Calculated properties

| compound | symmetry | method | DOS within ~0.2 eV of E_F [states/eV per atom] |
|---|---|---|---|
| IrNi2MgB | P4/mmm | OFR2 | 0.205 |